Calculated properties

Formula & Space group & Functional & Result \\
\hline
Hf2Ir3Al & P63/mmc & r²SCAN & states at the Fermi level per eV per atom of its element (Hf 5d) 0.71; states at the Fermi level per eV per atom of its element (Ir 5d) 0.46; states at the Fermi level per eV per atom of its element (Al 3p) 0.48 \\
ordered Ba$_{0.75}$Ca$_{0.25}$Ag & P4/mmm, No. 123 & r²SCAN & states at the Fermi level per eV per atom of its element (Ba 5d) 1.21; states at the Fermi level per eV per atom of its element (Ca 3d) 0.50; states at the Fermi level per eV per atom of its element (Ag 4d) 0.034 \\
LaNi6In6 & Immm & r²SCAN & states at the Fermi level per eV per atom of its element (La 5d) 0.81; states at the Fermi level per eV per atom of its element (La 4f) 0.079; states at the Fermi level per eV per atom of its element (Ni 3d) 0.63; states at the Fermi level per eV per atom of its element (In 5s) 0.041; states at the Fermi level per eV per atom of its element (In 5p) 0.40 \\
Pd3Zn3Si & R-3m & r²SCAN & states at the Fermi level per eV per atom of its element (Pd 4d) 0.19; states at the Fermi level per eV per atom of its element (Zn 3d) 0.006; states at the Fermi level per eV per atom of its element (Si 3p) 0.52 \\
intermetallic LaNiAuSn$_2$ & P4/nmm, No. 129 & r²SCAN & states at the Fermi level per eV per atom of its element (La 5d) 0.51; states at the Fermi level per eV per atom of its element (La 4f) 0.092; states at the Fermi level per eV per atom of its element (Ni 3d) 0.36; states at the Fermi level per eV per atom of its element (Au 5d) 0.079; states at the Fermi level per eV per atom of its element (Sn 5s) 0.036; states at the Fermi level per eV per atom of its element (Sn 5p) 0.28 \\
W3Ni3C & Fd-3m & r²SCAN & states at the Fermi level per eV per atom of its element (W 5d) 0.82; states at the Fermi level per eV per atom of its element (Ni 3d) 0.96; states at the Fermi level per eV per atom of its element (C 2p) 0.19 \\
GdYW$_2$Si$_2$C & Cm, No. 8 & r²SCAN & states at the Fermi level per eV per atom of its element (Gd 5d) 0.26; states at the Fermi level per eV per atom of its element (Gd 4f) 0.025; states at the Fermi level per eV per atom of its element (Y 4d) 0.26; states at the Fermi level per eV per atom of its element (W 5d) 0.46; states at the Fermi level per eV per atom of its element (Si 3p) 0.068; states at the Fermi level per eV per atom of its element (C 2p) 0.047 \\
intermetallic NbCrIr$_6$ & P$\bar{6}$m2, No. 187 & r²SCAN & states at the Fermi level per eV per atom of its element (Nb 4d) 0.20; states at the Fermi level per eV per atom of its element (Cr 3d) 0.97; states at the Fermi level per eV per atom of its element (Ir 5d) 0.53 \\
Fe4Ni7Pd & P-1 & r²SCAN & states at the Fermi level per eV per atom of its element (Fe 3d) 0.67; states at the Fermi level per eV per atom of its element (Ni 3d) 0.61; states at the Fermi level per eV per atom of its element (Pd 4d) 0.45 \\
intermetallic La$_2$NiIn & P4/mmm, No. 123 & r²SCAN & states at the Fermi level per eV per atom of its element (La 5d) 0.72; states at the Fermi level per eV per atom of its element (La 4f) 0.097; states at the Fermi level per eV per atom of its element (Ni 3d) 0.34; states at the Fermi level per eV per atom of its element (In 5s) 0.048; states at the Fermi level per eV per atom of its element (In 5p) 0.45 \\
intermetallic HfZr$_2$Pd$_5$ & Pbam, No. 55 & r²SCAN & states at the Fermi level per eV per atom of its element (Hf 5d) 0.69; states at the Fermi level per eV per atom of its element (Zr 4d) 1.04; states at the Fermi level per eV per atom of its element (Pd 4d) 0.20 \\
intermetallic Ca$_3$Au$_8$Sn$_3$ & C2/m, No. 12 & r²SCAN & states at the Fermi level per eV per atom of its element (Ca 3d) 0.33; states at the Fermi level per eV per atom of its element (Au 5d) 0.088; states at the Fermi level per eV per atom of its element (Sn 5s) 0.063; states at the Fermi level per eV per atom of its element (Sn 5p) 0.59 \\
PdRuSc₂C & P4/mmm, no. 123 & r²SCAN & states at the Fermi level per eV per atom of its element (Sc 3d) 0.47; states at the Fermi level per eV per atom of its element (Ru 4d) 0.53; states at the Fermi level per eV per atom of its element (Pd 4d) 0.28; states at the Fermi level per eV per atom of its element (C 2p) 0.18 \\
americium ruthenium oxide Am$_5$Ru$_2$O$_{12}$ & C2/m, No. 12 & r²SCAN & states at the Fermi level per eV per atom of its element (Am 6d) 0.042; states at the Fermi level per eV per atom of its element (Am 5f) 1.31; states at the Fermi level per eV per atom of its element (Ru 4d) 0.57; states at the Fermi level per eV per atom of its element (O 2p) 0.15 \\
intermetallic BaAu$_2$Al$_3$ & Cmcm, No. 63 & r²SCAN & states at the Fermi level per eV per atom of its element (Ba 5d) 0.38; states at the Fermi level per eV per atom of its element (Au 5d) 0.054; states at the Fermi level per eV per atom of its element (Al 3p) 0.20 \\
indium hafnium sulfide InHf$_5$S$_8$ & C2/m, No. 12 & r²SCAN & states at the Fermi level per eV per atom of its element (In 5s) 0.033; states at the Fermi level per eV per atom of its element (In 5p) 0.44; states at the Fermi level per eV per atom of its element (Hf 5d) 1.06; states at the Fermi level per eV per atom of its element (S 3p) 0.11 \\
Sc2IrPtGa4 & Amm2 & r²SCAN & states at the Fermi level per eV per atom of its element (Sc 3d) 0.81; states at the Fermi level per eV per atom of its element (Ir 5d) 0.45; states at the Fermi level per eV per atom of its element (Pt 5d) 0.21; states at the Fermi level per eV per atom of its element (Ga 4s) 0.032; states at the Fermi level per eV per atom of its element (Ga 4p) 0.31 \\
scandium platinum germanide Sc$_5$Pt$_9$Ge$_7$ & P$\bar{6}$, No. 174 & r²SCAN & states at the Fermi level per eV per atom of its element (Sc 3d) 0.31; states at the Fermi level per eV per atom of its element (Pt 5d) 0.098; states at the Fermi level per eV per atom of its element (Ge 4s) 0.008; states at the Fermi level per eV per atom of its element (Ge 4p) 0.16 \\
intermetallic Ti$_5$TaAl$_2$ & Pbam, No. 55 & r²SCAN & states at the Fermi level per eV per atom of its element (Ti 3d) 0.87; states at the Fermi level per eV per atom of its element (Ta 5d) 0.72; states at the Fermi level per eV per atom of its element (Al 3p) 0.19 \\
intermetallic V$_2$Fe$_3$Pt$_4$ & C2/m, No. 12 & r²SCAN & states at the Fermi level per eV per atom of its element (V 3d) 0.78; states at the Fermi level per eV per atom of its element (Fe 3d) 0.42; states at the Fermi level per eV per atom of its element (Pt 5d) 0.22 \\
Y2MgRh5Si2 & P4/mbm & r²SCAN & states at the Fermi level per eV per atom of its element (Y 4d) 0.24; states at the Fermi level per eV per atom of its element (Rh 4d) 0.20; states at the Fermi level per eV per atom of its element (Si 3p) 0.14 \\
intermetallic RhPd$_2$Cu & P4/mmm, No. 123 & r²SCAN & states at the Fermi level per eV per atom of its element (Rh 4d) 1.02; states at the Fermi level per eV per atom of its element (Pd 4d) 0.43; states at the Fermi level per eV per atom of its element (Cu 3d) 0.17 \\
intermetallic Sr$_2$Rh$_3$ & Cmce, No. 64 & r²SCAN & states at the Fermi level per eV per atom of its element (Sr 4d) 0.15; states at the Fermi level per eV per atom of its element (Rh 4d) 0.88 \\
intermetallic La$_2$Pd$_4$GaSn$_3$ & P$\bar{4}$m2, No. 115 & r²SCAN & states at the Fermi level per eV per atom of its element (Sn 5p) 0.54 \\
intermetallic Sc$_5$Pd$_4$Cu & P4/mmm, No. 123 & r²SCAN & states at the Fermi level per eV per atom of its element (Sc 3d) 0.71; states at the Fermi level per eV per atom of its element (Pd 4d) 0.19; states at the Fermi level per eV per atom of its element (Cu 3d) 0.12 \\
ordered BaPd$_3$Sn$_{0.5}$Ge$_{0.5}$ & C2/m, No. 12 & r²SCAN & states at the Fermi level per eV per atom of its element (Ba 5d) 0.24; states at the Fermi level per eV per atom of its element (Pd 4d) 0.24; states at the Fermi level per eV per atom of its element (Sn 5s) 0.039; states at the Fermi level per eV per atom of its element (Sn 5p) 0.76; states at the Fermi level per eV per atom of its element (Ge 4s) 0.036; states at the Fermi level per eV per atom of its element (Ge 4p) 0.71 \\
ScHf2Pt9 & P4/mmm & r²SCAN & states at the Fermi level per eV per atom of its element (Sc 3d) 0.043; states at the Fermi level per eV per atom of its element (Hf 5d) 0.058; states at the Fermi level per eV per atom of its element (Pt 5d) 0.38 \\
CoRh6Pd & C2/m & r²SCAN & states at the Fermi level per eV per atom of its element (Co 3d) 1.16; states at the Fermi level per eV per atom of its element (Rh 4d) 1.11; states at the Fermi level per eV per atom of its element (Pd 4d) 0.84 \\
titanium selenide Ti$_2$Se$_3$ & P2$_1$/m, No. 11 & r²SCAN & states at the Fermi level per eV per atom of its element (Ti 3d) 0.85; states at the Fermi level per eV per atom of its element (Se 4p) 0.075 \\
eta′-Cu$_6$Sn$_5$ & - & r²SCAN & states at the Fermi level per eV per atom of its element (Cu 3d) 0.093; states at the Fermi level per eV per atom of its element (Sn 5s) 0.10; states at the Fermi level per eV per atom of its element (Sn 5p) 0.37 \\
intermetallic Mo$_6$Fe$_7$ & R$\bar{3}$m, No. 166 & r²SCAN & states at the Fermi level per eV per atom of its element (Mo 4d) 0.95; states at the Fermi level per eV per atom of its element (Fe 3d) 0.81 \\
intermetallic Ta$_2$CoNi$_6$ & C2/m, No. 12 & r²SCAN & states at the Fermi level per eV per atom of its element (Ta 5d) 0.49; states at the Fermi level per eV per atom of its element (Co 3d) 0.93; states at the Fermi level per eV per atom of its element (Ni 3d) 0.62 \\